Q: What does HSE06 give for In replacing P near the interface of Al2O3 on In-terminated InP(001) (1.1 Å into the InP from interface 2, the lower cation-terminated (001) face of InP against Al2O3, at a site bonded to 4 In) (remark: one site in one model; a metastable level; includes a wider rearrangement of the stack; this method missed its lab check)?
A: The +3/+2 CTL referenced to the VBM of amorphous Al2O3 is 1.40 eV, the depth of the (+3/+2) defect level below the conduction band edge of amorphous Al2O3 is 4.04 eV, the Et − Ev (+2/+1), InP is 1.03 eV, the EC − Et (+2/+1, InP) is 0.29 eV, the +2/+1 CTL referenced to the VBM of amorphous Al2O3 is 2.34 eV and the depth of the (+2/+1) defect level below the conduction band edge of amorphous Al2O3 is 3.10 eV.

Q: What does DD-PBE0 on HSE06 geometries give for a Co atom occupying a Ge lattice site in rutile germanium oxide (P42/mnm) (charge 0, spin 1/2, about D2h symmetry, nucleus: O with 3 Ge at 1.86 to 1.91 Å, 3.46 Å from the atom with the most spin, mean of 4 alike)?
A: The ¹⁷O isotropic hyperfine coupling constant is 0.35 MHz, the ¹⁷O dipolar hyperfine coupling T (A∥ = a_iso + 2T) is 0.27 MHz, the oxygen-17 quadrupole coupling constant (QCC) is 7.91 MHz and the integrated spin magnetization in the atom's Voronoi volume is 0.000 electrons.